Computed values

[transition-state theory on rev-vdW-DF2//r2SCAN+rVV10] amorphous HfO2 film surface with an areal OH density of 6.7/nm², reaction O-H* + Ru(EtCp)2 → O-Ru(EtCp)* + EtCpH (Ru(EtCp)2 = bis(ethylcyclopentadienyl)ruthenium) at a full inhibitor layer of acetylacetone (enol) (bound by Hacac + OH* → C5H7O2* + H2O; 3.3 per nm²), 1.19 nm² cell, gas at 10 Pa (remark: not checked against measurements; a surface atom is drawn up, over an unknown barrier; one patch of a glass that a learned potential made; with estimated vibrations): Arrhenius activation energy for desorption of the gaseous product at 250 °C = 0.65 eV, 250 °C desorption rate constant of the gaseous product, as log10(k/s⁻¹) = 12.4
[transition-state theory on optB88-vdW//r2SCAN+rVV10] amorphous SiO2 film surface with an areal OH density of 4.1/nm², reaction O-H* + Hf(NEtMe)4 → O-Hf(NEtMe)3* + HNEtMe (Hf(NEtMe)4 = tetrakis(ethylmethylamido)hafnium) at a full inhibitor layer of acetic acid (bound by AcOH + OH* → C2H3O2* + H2O; 3.4 per nm²), less one molecule per cell,, 1.45 nm² cell, gas at 10 Pa (remark: not checked against measurements; one patch of a glass that a learned potential made; the separated products may be too high; the slab has a lower form; with estimated vibrations): Arrhenius activation energy for desorption of the gaseous product at 250 °C = 0.62 eV, 250 °C desorption rate constant of the gaseous product, as log10(k/s⁻¹) = 12.1